initially bare (110)-oriented rutile GeO2 after a surface uptake of 3.7 × 10¹⁴ HF/cm², 1.07 nm² slab cell by r2SCAN+rVV10 (remark: from a provisional projection; sensitive to the slab's thickness) -> bond-averaged F-Ge ICOHP for added F atoms with Ge coordination number 1 -6.69 eV, ICOBI_avg (F–Ge) for added F with 1 F–Ge bonds 0.55
gas-phase ion-pair formation e⁻ + PCl2(hmds) → PCl2⁻ + hmds⁺ (rearranged) + e⁻, hmds: bis(trimethylsilyl)amido by ωB97M-V//ωB97X-D3(BJ) (remark: not checked against measurements) -> minimum energy thermochemically required for the reaction at 0 K 7.66 eV
initially clean ZrN(100) after adsorption of 19.1 S atoms per nm², 0.84 nm² slab cell by r2SCAN+rVV10 (remark: a rebuilt layer, which a real surface needn't reach; the slab may be too thin) -> work function 6.22 eV, work function change relative to the unmodified surface 3.94 eV
cubic cobalt disilicide (space group Fm-3m), cleavage fracture on a (111) plane decorated with Sn_Si substitutional defects, fluorite-type structure, 2.05 Sn per nm² (1 per 4 primitive surface cells), charge-neutral cell, cleaved between atomic planes 1.53 Å apart, Si-terminated on both sides, Sn on the relaxed surface after cleavage by r²SCAN -> work function (of the face with Sn) 4.83 eV
α-cristobalite SiO2(101) with 4.9 single silanols per nm², band of the Mo-O stretch of O bonded to Mo and Si (mixed with the Si-O stretch of O bonded to Mo and Si; one mode per cell) at the reacting site after the step O-MoCl4* + SiH4 → O-MoHCl3* + SiH3Cl (earlier: MoCl5 binds at O-H and loses Cl as HCl), 1.6 nm² cell by rev-vdW-DF2 (remark: the product may have lower forms) -> mean internuclear distance r of the bonds taking part in the stretch 1.796 Å
Hf0.5Zr0.5O2 (polar orthorhombic, No. 29) doped with Sc and V on 9.38% and 9.38% of the cation sites respectively, stress-free, single Hf13Zr13Sc3V3O64 special quasirandom structure, collective polarization reversal through the Pbcm intermediate with oxygen crossing the cation planes by HSE06 on r2SCAN+rVV10 geometries (remark: not checked against measurements) -> ΔEsw (switching barrier) 151.8 meV per formula unit
interstitial F near the a-Al2O3/a-InGaZn4O7 interface, at a depth of 7.0 Å in amorphous InGaZn4O7 from interface 1, first shell of 1 In + 1 Zn for defect charge +1 and 1 In + 1 Zn for -1 by HSE06 (remark: one site in one model; a metastable level; the glass itself may hold the carrier; involves a charge at which the stack's own anions bond to each other; this method missed its lab check; includes rebonding) -> offset ΔQ of the potential energy minima in the configuration coordinate diagram, +1/0 6.8 amu^½ Å
bare Ru(0001), band of the up-and-down vibration of H bonded to three Ru (one mode per cell) at the reacting site before the step F* + H* → HF (earlier: HF dissociates at a bond to H), 1.0 nm² cell by rev-vdW-DF2 (remark: not checked against measurements) -> absolute IR intensity A per cell (E-field perpendicular to the surface) 0.2 km/mol
4H-silicon carbide, lithium at the carbon position (Li(C)), 4H structure, lithium relaxes away from the quasi-cubic carbon site to resemble an interstitial next to a vacancy, net charge +1, 1 × 10^20 defects/cm^3, ignoring scattering by free carriers, mean over all directions by HSE06 (partly with r2SCAN force constants) + T-matrix and Boltzmann transport (remark: the same calculation in r2SCAN missed its lab check on dopants that give free carriers; the defect's scattering is probably a little low; from a small supercell, whose images affect the defect strongly) -> κ_lat at 300 K with boundary scattering (L = 20 nm) 22.1 W m⁻¹ K⁻¹, κ_lat at 300 K with boundary scattering (L = 100 nm) 41.4 W m⁻¹ K⁻¹, κ_lat at 300 K with boundary scattering (L = 1000 nm) 67.8 W m⁻¹ K⁻¹
SiCH3 on η2-CuAl(001) with mixed Al/Cu termination (cell axes ordered b < c < a) by rev-vdW-DF2 -> sum of net atomic Bader charges over the adsorbate -1.12 e, Δφ on adsorption at 1.23 nm² per adsorbate -0.01 eV, maximum harmonic vibrational wavenumber of the adsorbate 3028 1/cm
a-In-Ga-O (cation ratio In:Ga = 1:1), O atom (bonded to 1 In and 2 Ga at 1.85 to 2.15 Å), melt-quench model no. 6, without defects by HSE06 on r2SCAN geometries (remark: such values missed their lab check; a learned potential made the glass) -> ¹⁷O QCC (C_Q) 5.17 MHz
glassy HfSiO4, reaction Si-O + NH3 → Si-NH2 + H-O of one molecule with one Si-O bond, at one 1.59 Å bond picked as typical, with the attacked Si bonded to 4 O, and the leaving O to 1 Si and 1 Hf at an angle of 157° to the bond, before the molecule comes by r2SCAN+rVV10 (remark: a learned potential made the glass) -> Bader charge on the attacked Si atom 3.24 e, net Bader charge on the departing O -1.49 e
a-Ga-Zn-O (cation ratio Ga:Zn = 2:1), H atom (of a hydroxyl; nearest O at 0.979 and 2.19 Å; its O has Ga at 1.86 Å (which has 4 O), Ga at 2.00 Å (5 O)) at interstitial H (charge -1; as a hydroxyl; nearest metals Ga at 2.4 Å, Ga at 2.6 Å, Ga at 2.9 Å, Zn at 3.0 Å and Ga at 3.1 Å) by LAK on r2SCAN geometries (remark: such values missed their lab check, which had only other elements; a learned potential made the glass; metals trap two of the electrons) -> ²H C_Q 0.253 MHz, ηQ 0.09
A-lanthanum oxide, nitrogen at the oxygen position (N(O)), overall spin moment 1 μB when the defect charge is 0, 0 μB when it is -1 by r²SCAN (remark: such barriers missed their lab check, and real ones can be far lower) -> classical activation energy for electron capture at charge 0, from the CC diagram 0.99 eV, electron capture barrier from Marcus theory (initial charge state 0) 1.02 eV
uncovered GaAs(110), band of the umbrella of CH3 bonded to Si (3 modes per cell) at the reacting site after the step SiMe3(NMe2) → SiMe3* + NMe2*, 1.4 nm² per periodic cell by rev-vdW-DF2 (remark: not checked against measurements; the product may have lower forms) -> absolute IR intensity A per cell (E-field perpendicular to the surface) 6.7 km/mol
ZrSiO4 (space group I41/amd), N on O's site, net spin 1 μB at charge +4 and 2 μB at charge +3 by r²SCAN (remark: it has rearranged away from the named sites; the same atoms are lower as another defect; one charge is never the lowest (negative U); one vibration describes it poorly; from an extrapolated curve; such barriers missed their lab check, and real ones can be far lower) -> classical hole capture barrier at charge +3 from the configuration coordinate diagram 1.49 eV